Simulation summary

* EuPd2Si2(101) slab [I4/mmm], Pd termination above Si: r²SCAN WF 4.87 eV